At the DFT (PBEsol) level, Ni segregated at the Σ9 (221)[1-10] symmetric tilt grain boundary in fcc Cu (solute concentration at the boundary of 1 atom/0.77 nm²) (remark: only its sign in r2SCAN was checked against measurements) shows a Rice-Wang change in work of separation per solute atom, solute at its most stable site on either fracture surface (negative if embrittling) of 0.03 eV.

At the DFT (PBEsol) level, the bcc Mo Σ13 (431)[-111] symmetric tilt grain boundary containing B (solute concentration at the boundary of 1 atom/1.01 nm²) (remark: only its sign in r2SCAN was checked against measurements) shows a Rice-Wang change in work of separation per solute atom, solute at its most stable site on either fracture surface (negative if embrittling) of 0.37 eV.

At the RPBE level, F at the (11-21)[1-100] symmetric tilt grain boundary of hcp Ru (solute concentration at the boundary of 1 atom/0.84 nm²) (remark: only its sign in r2SCAN was checked against measurements) shows a change in Griffith work of interfacial separation per solute atom (Rice-Wang, negative if embrittling), solute kept at the site where cleavage finds it of -4.39 eV.

According to RPBE, Si at the Cu/TiN coincidence phase boundary with (111) planes facing each other and N-terminated TiN (0.66 nm² of interface per solute atom, surface cell ratio 4:3, relative rotation 30°, residual TiN strain -2.4% / -2.4%) (remark: the same calculation in r2SCAN missed its lab check; an idealized interface, with no sites tried inside the TiN) has a change in ideal work of separation per segregant atom, Rice-Wang thermodynamic model, segregant on the Cu fracture surface (negative if embrittling) of 0.00 eV.